First-principles data

Al on Zn's site in LiZn(CO3)(OH) (space group Pmn21) was studied in r²SCAN with HSE06 band edges (remark: further charges may be stable), where its classical barrier ΔE_b for non-radiative hole capture in the 0 charge state equals 0.18 eV. Within r2SCAN meta-GGA, PtAg3Au4 (space group Immm) is found to have a main component V_zz of the EFG tensor at Pt of 4.73 ×10²¹ V/m² and an EFG asymmetry parameter η at the Pt site of 0.88. Within r2SCAN meta-GGA, Nb4As3 (space group Cmcm) is found to have a stiffness coefficient c13 of 101 GPa. Within r²SCAN with spin–orbit coupling, α-AuSe (space group C2/m) (remark: The undoped crystal's own electrons and holes change the coefficient by 10 μV/K or more up to 10²¹ per cm³ at 300 K, up to 10²¹ at 600 K and up to 10²¹ at 900 K, and the second set's often at heavier doping and lower temperature too. Those values, of which some even have their sign reversed, hang on the overlap, and on giving electrons and holes the same relaxation time. r2SCAN can close a real gap. HSE06 gives these bands no gap) is found to have an undoped Seebeck coefficient at 300 K of -4 uV/K.